DFT results

transition-state theory on r²SCAN+rVV10 run on a-SiO2 in the dried state (surface concentration of free OH: 1.4/nm²) with Si sites that are strained and exposed, reaction [C6H5N]H* + MoO2Cl2 → [C6H5N]MoO2Cl* + HCl at a full inhibitor layer of aniline (bound by aniline → C6H6N* + H*; 1.4 per nm²), less one molecule per cell,, 1.45 nm² cell, gas at 10 Pa (remark: not checked against measurements; one patch of a glass that a learned potential made; the slab has a lower form; with estimated vibrations) finished: log10(r_net / s⁻¹) per site at 250 °C, competing reactions neglected = -6.2, log10(r_net / s⁻¹) per site at 400 °C, competing reactions neglected = -4.9, log10(r_net / s⁻¹) per site at 550 °C, competing reactions neglected = -4.0
transition-state theory on rev-vdW-DF2//r²SCAN+rVV10 run on Ru(0001) (clean surface), reaction SiH3(NiPr2) → SiH2(NiPr2)* + H* (SiH3(NiPr2) = (diisopropylamino)silane) at a full inhibitor layer of (dimethylamino)trimethylsilane (bound by SiMe3(NMe2) → SiC5H14N* + ½ H2; 1.9 per nm²), 1.57 nm² cell, gas at 10 Pa (remark: not checked against measurements; other bonds change too; the inhibitors move aside, over an unknown barrier; with estimated vibrations) finished: log10(r_net / s⁻¹) per site at 150 °C, competing reactions neglected = 4.3, log10(r_net / s⁻¹) per site at 250 °C, competing reactions neglected = 4.3, log10(r_net / s⁻¹) per site at 350 °C, competing reactions neglected = 4.3
transition-state theory on rev-vdW-DF2//r²SCAN+rVV10 run on bare W(110), reaction WCl5 → WCl4* + Cl* at a full inhibitor layer of butanethiol (bound by BuSH → C4H9* + S* + ½ H2; 2.7 per nm²), 1.48 nm² cell, gas at 10 Pa (remark: not checked against measurements; from a constrained structure, not a true saddle; the adsorbed precursor is ionized, so this holds only at about one per cell; the inhibitors move aside, over an unknown barrier; the product can fall back, so it assumes a further step that takes 1 s; the rate leaves out the wait in a deeper state, so may be far too fast; the top may be a constrained point on the way into the layer; with estimated vibrations) finished: log10(r_net / s⁻¹) per site at 250 °C, competing reactions neglected = 4.1, log10(r_net / s⁻¹) per site at 400 °C, competing reactions neglected = 3.4, log10(r_net / s⁻¹) per site at 550 °C, competing reactions neglected = 0.4
transition-state theory on optB88-vdW//r²SCAN+rVV10 run on (0001) surface of β-Si3N4 with 6.0 OH and 6.0 NH groups per square nanometre, reaction N-H* + Hf(OiPr)4 → N-Hf(OiPr)3* + iPrOH (Hf(OiPr)4 = tetraisopropoxohafnium), 1.50 nm² cell, gas at 10 Pa (remark: r2SCAN+rVV10 missed its lab check on sticking probabilities; a lower path may exist; the slab has a lower form; with estimated vibrations) finished: log10(r_net / s⁻¹) per site at 150 °C, competing reactions neglected = -0.8, log10(r_net / s⁻¹) per site at 250 °C, competing reactions neglected = 1.2, log10(r_net / s⁻¹) per site at 350 °C, competing reactions neglected = 0.3, log10(r_net / s⁻¹) per site at 450 °C, competing reactions neglected = -0.4
transition-state theory on HSE06-D3(BJ)//r²SCAN+rVV10 run on amorphous Al2O3 with 7.2 OH per nm², reaction [C6H5S]* + MoCl5 → Cl* + [C6H5S]MoCl4 at a full inhibitor layer of benzenethiol (bound by PhSH + OH* → C6H5S* + H2O; 2.7 per nm²), less one molecule per cell,, 1.11 nm² cell, gas at 10 Pa (remark: not checked against measurements; an unconfirmed saddle; one patch of a glass that a learned potential made; the slab has a lower form; with estimated vibrations) finished: log10(r_net / s⁻¹) per site at 250 °C, competing reactions neglected = 4.1, log10(r_net / s⁻¹) per site at 400 °C, competing reactions neglected = 4.1, log10(r_net / s⁻¹) per site at 550 °C, competing reactions neglected = 3.7
transition-state theory on ωB97M-V//r²SCAN+rVV10 run on amorphous HfO2 with 6.7 OH per nm², reaction O-H* + Hf(NMe2)4 → O-Hf(NMe2)3* + HNMe2 (Hf(NMe2)4 = tetrakis(dimethylamido)hafnium) at a full inhibitor layer of 3-hexyne (bound by hexyne + H* → C6H11*; 2.5 per nm²), 1.19 nm² cell, gas at 10 Pa (remark: not checked against measurements; a surface atom is drawn up, over an unknown barrier; an unconfirmed saddle; one patch of a glass that a learned potential made; the top may be a constrained point on the way into the layer; with estimated vibrations) finished: log10(r_net / s⁻¹) per site at 150 °C, competing reactions neglected = -14.1, log10(r_net / s⁻¹) per site at 250 °C, competing reactions neglected = -12.5, log10(r_net / s⁻¹) per site at 350 °C, competing reactions neglected = -11.4